Formula & System & Functional & Remark & Result \\
\hline
non-crystalline In-Zn oxide of metal composition In:Zn = 5:1 & O atom (bonded to 3 In and 1 Zn; 3.67 Å from the defect) at interstitial H (charge -1; as a hydroxyl; nearest metals Zn at 2.2 Å, In at 2.4 Å, In at 2.5 Å, In at 2.7 Å and In at 3.1 Å) & r2SCAN meta-GGA & not checked against measurements; a learned potential made the glass; the structure isn't a minimum in HSE06; it may ionize in a larger cell; metals trap two of the electrons, and in HSE06 such forms are almost never as stable as charge +1; includes a lasting rearrangement of the glass; without the cell's charged background, about 0.2 eV higher per unit of positive charge; with the core hole its sign may differ & O 1s BE shift (initial state only) vs. mean O BE of the defect-free film 0.06 eV; defect-induced initial-state shift in the O 1s binding energy of the same atom 0.06 eV \\
reaction ScCp3* → ScCp2* + (Cp)* on Al/Sc-terminated Al3Sc(111) precovered with 6.9 CH3 per nm² & surface cell area 2.03 nm² & harmonic transition-state theory on optB88-vdW//rev-vdW-DF2 & the same calculation in rev-vdW-DF2 missed its lab check on clean surfaces' barriers; the surface itself rearranges; the layer rearranges into a higher form than its reference, and a lower one may exist; only an estimate, as no saddle converged; may be too fast, as any rise to the separated fragments isn't counted & 200 °C forward rate constant, log10(k/s⁻¹) 4.2; 300 °C forward rate constant, log10(k/s⁻¹) 5.4; 400 °C forward rate constant, log10(k/s⁻¹) 6.3 \\